aqueous conversion of [Cu(C5H8NO2)(H2O)4]⁺ (octahedral, doublet, ligand bound by 1 amine N and 1 carboxyl O) to [Cu(C5H8NO2)(H2O)3]⁺ (square pyramidal, doublet, ligand bound by 1 amine N and 1 carboxyl O), balanced by liquid water; ligand, in any protonation state: L-prolinate | ωB97M-V/SMD//B3LYP-D4 with no outer waters (remark: not checked against measurements) | standard Gibbs energy change at 25 °C -1.2 kJ/mol
aqueous conversion of [In(C5H7O2)2(H2O)2]⁺ (octahedral, singlet, ligand bound by 4 carbonyl O) to [In(C5H7O2)2(H2O)3]⁺ (pentagonal bipyramidal, singlet, ligand bound by 4 carbonyl O), balanced by liquid water; ligand, in any protonation state: acetylacetonate | ωB97M-V/SMD//B3LYP-D4 with 12 explicit outer waters and a learned potential's vibrations (remark: not checked against measurements; unsure by about 10 kJ/mol) | standard Gibbs energy change at 25 °C 16.0 kJ/mol
aqueous conversion of [Zn(CH2N5)(OH)(H2O)3] (distorted trigonal bipyramidal, singlet, ligand bound by 1 ring N) to [Zn(CH2N5)(OH)(H2O)2] (tetrahedral, singlet, ligand bound by 1 ring N), balanced by liquid water; ligand, in any protonation state: 5-aminotetrazolate | ωB97M-V/SMD//B3LYP-D4 with no outer waters (remark: not checked against measurements) | standard Gibbs energy change at 25 °C -3.4 kJ/mol
the aqueous conversion of [Ga(C5H8NO2)(H2O)4]²⁺ (octahedral, singlet, ligand bound by 1 amine N and 1 carboxyl O) to [Ga(C5H9NO2)(OH)(H2O)4]²⁺ (octahedral, singlet, ligand bound by 1 carboxyl O, protonated at amine N), balanced by liquid water; ligand, in any protonation state: L-prolinate | ωB97M-V/SMD//B3LYP-D4 with no outer waters (remark: not checked against measurements) | standard Gibbs energy change at 25 °C 4.6 kJ/mol
the aqueous conversion of [Ti(C2H3O2)2(OH)3]⁻ (distorted octahedral, singlet, ligand bound by 3 carboxyl O) to [TiO(C2H3O2)2(OH)(H2O)2]⁻ (octahedral, singlet, ligand bound by 2 carboxyl O), balanced by liquid water; ligand, in any protonation state: acetate | PBE0-D3(BJ)/SMD//B3LYP-D4 with no outer waters (remark: not checked against measurements) | standard Gibbs energy change at 25 °C 15.2 kJ/mol
the aqueous conversion of [Hf(C6H10NO4)(OH)(H2O)2] (distorted capped trigonal prismatic, singlet, ligand bound by 2 alcohol O, 1 amine N and 1 carboxyl O) to [Hf(C6H11NO4)(OH)2] (octahedral, singlet, ligand bound by 1 alcohol O, 1 alcohol OH, 1 amine N and 1 carboxyl O, protonated at coordinated alcohol O), balanced by liquid water; ligand, in any protonation state: bicinate | r²SCAN-D4/SMD//B3LYP-D4 with no outer waters (remark: not checked against measurements) | standard Gibbs energy change at 25 °C -3.3 kJ/mol
aqueous conversion of [Sn(C2H3O2)(OH)(H2O)] (distorted trigonal pyramidal, singlet, ligand bound by 1 carboxyl O) to [Sn(C2H3O2)(OH)] (trigonal pyramidal, singlet, ligand bound by 2 carboxyl O), balanced by liquid water; ligand, in any protonation state: acetate | PBE0-D3(BJ)/SMD//B3LYP-D4 with no outer waters (remark: not checked against measurements) | standard Gibbs energy change at 25 °C 3.9 kJ/mol
the aqueous conversion of [V(C2H4O2)(OH)(H2O)4]²⁺ (octahedral, triplet, ligand bound by 1 carboxyl O, protonated at carboxyl O) to [V(C2H3O2)(H2O)5]²⁺ (octahedral, triplet, ligand bound by 1 carboxyl O), balanced by liquid water; ligand, in any protonation state: acetate | r²SCAN-D4/SMD//B3LYP-D4 with no outer waters (remark: not checked against measurements) | standard Gibbs energy change at 25 °C 9.6 kJ/mol
aqueous conversion of [Hf(C9H6NO)(OH)5]²⁻ (pentagonal bipyramidal, singlet, ligand bound by 1 phenolic O and 1 ring N) to [Hf(C9H6NO)(OH)5]²⁻ (octahedral, singlet, ligand bound by 1 phenolic O), ligand, in any protonation state: 8-hydroxyquinolinate | ωB97M-V/SMD//B3LYP-D4 with no outer waters (remark: not checked against measurements) | standard Gibbs energy change at 25 °C -1.1 kJ/mol
aqueous conversion of [Cd(C2H7NO)2(H2O)2]²⁺ (distorted octahedral, singlet, ligand bound by 2 alcohol OH and 2 amine N, protonated at coordinated alcohol O ×2) to [Cd(C2H7NO)2(H2O)]²⁺ (square pyramidal, singlet, ligand bound by 2 alcohol OH and 2 amine N, protonated at coordinated alcohol O ×2), balanced by liquid water; ligand, in any protonation state: ethanolamine | ωB97M-V/SMD//B3LYP-D4 with no outer waters (remark: not checked against measurements) | standard Gibbs energy change at 25 °C 5.7 kJ/mol
aqueous conversion of [Sc(C2HO4)(H2O)5]²⁺ (distorted pentagonal bipyramidal, singlet, ligand bound by 2 carboxyl O, protonated at carboxyl O) to [Sc(C2HO4)(H2O)7]²⁺ (dodecahedral, singlet, ligand bound by 1 carboxyl O, protonated at carboxyl O), balanced by liquid water; ligand, in any protonation state: oxalate | ωB97M-V/SMD//B3LYP-D4 with no outer waters (remark: not checked against measurements) | standard Gibbs energy change at 25 °C 33.4 kJ/mol
aqueous conversion of [TiO(C2H4NO2)2(OH)]⁻ (distorted octahedral, singlet, ligand bound by 2 amine N and 2 carboxyl O) to [Ti(C2H4NO2)2(OH)3]⁻ (octahedral, singlet, ligand bound by 2 amine N and 1 carboxyl O), balanced by liquid water; ligand, in any protonation state: glycinate | r²SCAN-D4/SMD//B3LYP-D4 with no outer waters (remark: not checked against measurements) | standard Gibbs energy change at 25 °C 16.6 kJ/mol
aqueous conversion of [VO(NH3)(OH)(H2O)3]⁺ (distorted octahedral, doublet) to [VO(NH3)(OH)(H2O)2]⁺ (trigonal bipyramidal, doublet), reaction balanced with liquid water | LC-ωPBE-D3(BJ)/SMD//B3LYP-D4 with no outer waters (remark: not checked against measurements) | standard Gibbs energy change at 25 °C -3.4 kJ/mol
the aqueous conversion of [Sb(C2H3O2)2(OH)(H2O)] (seesaw, singlet, ligand bound by 2 carboxyl O) to [Sb(C2H3O2)2(OH)] (square pyramidal, singlet, ligand bound by 4 carboxyl O), balanced by liquid water; ligand, in any protonation state: acetate | ωB97M-V/SMD//B3LYP-D4 with 12 explicit outer waters and a learned potential's vibrations (remark: not checked against measurements; unsure by about 10 kJ/mol) | standard Gibbs energy change at 25 °C 2.0 kJ/mol
aqueous conversion of [Ru(C6H18N4)(H2O)2]³⁺ (octahedral, doublet, ligand bound by 4 amine N) to [Ru(C6H19N4)(OH)(H2O)2]³⁺ (octahedral, doublet, ligand bound by 3 amine N, protonated at amine N), balanced by liquid water; ligand, in any protonation state: triethylenetetramine | LC-ωPBE-D3(BJ)/SMD//B3LYP-D4 with no outer waters (remark: not checked against measurements) | standard Gibbs energy change at 25 °C 27.1 kJ/mol
the aqueous conversion of [WO2(C4H4O5)(OH)]⁻ (octahedral, singlet, ligand bound by 1 alcohol O and 2 carboxyl O, protonated at carboxyl O) to [WO(C4H3O5)(OH)2]⁻ (octahedral, singlet, ligand bound by 1 alcohol O and 2 carboxyl O), balanced by liquid water; ligand, in any protonation state: L-malate | ωB97M-V/SMD//B3LYP-D4 with 12 explicit outer waters and a learned potential's vibrations (remark: not checked against measurements; unsure by about 10 kJ/mol) | standard Gibbs energy change at 25 °C 29.0 kJ/mol
the aqueous conversion of [Hf(C7H3NO4)(OH)2(H2O)2] (pentagonal bipyramidal, singlet, ligand bound by 2 carboxyl O and 1 ring N) to [Hf(C7H3NO4)(OH)2(H2O)] (octahedral, singlet, ligand bound by 2 carboxyl O and 1 ring N), balanced by liquid water; ligand, in any protonation state: dipicolinate | LC-ωPBE-D3(BJ)/SMD//B3LYP-D4 with no outer waters (remark: not checked against measurements) | standard Gibbs energy change at 25 °C 16.3 kJ/mol
the aqueous conversion of [Fe(C6H4O2)(OH)(H2O)2]⁻ (distorted trigonal bipyramidal, quintet, ligand bound by 2 phenolic O) to [Fe(C6H4O2)(OH)]⁻ (trigonal planar, quintet, ligand bound by 2 phenolic O), balanced by liquid water; ligand, in any protonation state: catecholate | LC-ωPBE-D3(BJ)/SMD//B3LYP-D4 with no outer waters (remark: not checked against measurements) | standard Gibbs energy change at 25 °C -4.0 kJ/mol
the aqueous conversion of [Sn(SO4)2]²⁻ (distorted pyramidal, with the ion at the apex, singlet, ligand bound by 4 sulfuryl O) to [Sn(SO4)2(H2O)]²⁻ (seesaw, singlet, ligand bound by 3 sulfuryl O), balanced by liquid water; ligand, in any protonation state: sulfate | LC-ωPBE-D3(BJ)/SMD//B3LYP-D4 with no outer waters (remark: not checked against measurements) | standard Gibbs energy change at 25 °C 3.1 kJ/mol
aqueous conversion of [Ba(HO2)(OH)(H2O)5] (capped trigonal prismatic, singlet, ligand bound by 1 OH, protonated at coordinated O) to [Ba(HO2)(OH)(H2O)4] (capped trigonal prismatic, singlet, ligand bound by 1 O and 1 OH, protonated at coordinated O), balanced by liquid water; ligand, in any protonation state: peroxide | ωB97M-V/SMD//B3LYP-D4 with 12 explicit outer waters and a learned potential's vibrations (remark: not checked against measurements; unsure by about 10 kJ/mol; a species may have a lower form) | standard Gibbs energy change at 25 °C 16.0 kJ/mol
aqueous conversion of [Co(C7H3NO4)(H2O)3] (distorted octahedral, quartet, ligand bound by 2 carboxyl O and 1 ring N) to [Co(C7H3NO4)(H2O)2] (trigonal bipyramidal, quartet, ligand bound by 2 carboxyl O and 1 ring N), balanced by liquid water; ligand, in any protonation state: dipicolinate | PBE0-D3(BJ)/SMD//B3LYP-D4 with no outer waters (remark: not checked against measurements) | standard Gibbs energy change at 25 °C 10.6 kJ/mol
aqueous conversion of [Ru(C5H7O2)(OH)3(H2O)] (octahedral, triplet, ligand bound by 2 carbonyl O) to [Ru(C5H7O2)(OH)3(H2O)] (octahedral, singlet, ligand bound by 2 carbonyl O), ligand, in any protonation state: acetylacetonate | PBE0-D3(BJ)/SMD//B3LYP-D4 with no outer waters (remark: not checked against measurements) | standard Gibbs energy change at 25 °C 31.2 kJ/mol
aqueous conversion of [As(C4H2O6)(OH)3]²⁻ (octahedral, singlet, ligand bound by 2 alcohol O and 1 carboxyl O) to [As(C4H3O6)(OH)4]²⁻ (octahedral, singlet, ligand bound by 1 alcohol O and 1 carboxyl O, protonated at alcohol O), balanced by liquid water; ligand, in any protonation state: L-tartrate | ωB97M-V/SMD//B3LYP-D4 with no outer waters (remark: not checked against measurements) | standard Gibbs energy change at 25 °C 2.5 kJ/mol
aqueous conversion of [Fe(C2H8N2)2(H2O)2]²⁺ (octahedral, quintet, ligand bound by 4 amine N) to [Fe(C2H8N2)2(H2O)]²⁺ (trigonal bipyramidal, quintet, ligand bound by 4 amine N), balanced by liquid water; ligand, in any protonation state: ethylenediamine | LC-ωPBE-D3(BJ)/SMD//B3LYP-D4 with no outer waters (remark: not checked against measurements) | standard Gibbs energy change at 25 °C 6.9 kJ/mol
the aqueous conversion of [Mo(C4H3O6)(OH)(H2O)2] (octahedral, triplet, ligand bound by 1 alcohol O and 2 carboxyl O, protonated at alcohol O) to [Mo(C4H4O6)(OH)2(H2O)] (octahedral, triplet, ligand bound by 1 alcohol OH and 2 carboxyl O, protonated at alcohol O and coordinated alcohol O), balanced by liquid water; ligand, in any protonation state: L-tartrate | PBE0-D3(BJ)/SMD//B3LYP-D4 with no outer waters (remark: not checked against measurements) | standard Gibbs energy change at 25 °C 8.0 kJ/mol
aqueous conversion of [Hf(C2O4)2(OH)2(H2O)]²⁻ (pentagonal bipyramidal, singlet, ligand bound by 4 carboxyl O) to [Hf(C2O4)2(OH)2(H2O)2]²⁻ (dodecahedral, singlet, ligand bound by 4 carboxyl O), balanced by liquid water; ligand, in any protonation state: oxalate | ωB97M-V/SMD//B3LYP-D4 with no outer waters (remark: not checked against measurements) | standard Gibbs energy change at 25 °C 24.8 kJ/mol
aqueous conversion of [Fe(C6H9N3O2)(OH)(H2O)3]²⁺ (octahedral, sextet, ligand bound by 1 carboxyl O and 1 ring N, protonated at amine N and ring N) to [Fe(C6H10N3O2)(OH)2(H2O)3]²⁺ (octahedral, sextet, ligand bound by 1 carboxyl O, protonated at amine N and ring N ×2), balanced by liquid water; ligand, in any protonation state: L-histidinate | PBE0-D3(BJ)/SMD//B3LYP-D4 with no outer waters (remark: not checked against measurements) | standard Gibbs energy change at 25 °C 0.3 kJ/mol
aqueous conversion of [Ce(C4H4O6)(OH)(H2O)4]⁺ (dodecahedral, singlet, ligand bound by 1 alcohol OH and 2 carboxyl O, protonated at alcohol O and coordinated alcohol O) to [Ce(C4H4O6)(OH)(H2O)4]⁺ (pentagonal bipyramidal, singlet, ligand bound by 1 alcohol O and 1 carboxyl O, protonated at alcohol O and carboxyl O), ligand, in any protonation state: L-tartrate | r²SCAN-D4/SMD//B3LYP-D4 with no outer waters (remark: not checked against measurements) | standard Gibbs energy change at 25 °C 5.2 kJ/mol
aqueous conversion of [Ba(C2H4NO2)(H2O)8]⁺ (capped square antiprismatic, singlet, ligand bound by 1 carboxyl O) to [Ba(C2H4NO2)(H2O)7]⁺ (dodecahedral, singlet, ligand bound by 1 carboxyl O), balanced by liquid water; ligand, in any protonation state: glycinate | ωB97M-V/SMD//B3LYP-D4 with no outer waters (remark: not checked against measurements) | standard Gibbs energy change at 25 °C 0.1 kJ/mol
aqueous conversion of [Ce(C2O4)2(OH)(H2O)2]²⁻ (distorted capped trigonal prismatic, doublet, ligand bound by 4 carboxyl O) to [Ce(C2O4)2(OH)]²⁻ (trigonal bipyramidal, doublet, ligand bound by 4 carboxyl O), balanced by liquid water; ligand, in any protonation state: oxalate | r²SCAN-D4/SMD//B3LYP-D4 with no outer waters (remark: not checked against measurements; Ce's f orbital was held fixed, which can move it by several kJ/mol) | standard Gibbs energy change at 25 °C 0.3 kJ/mol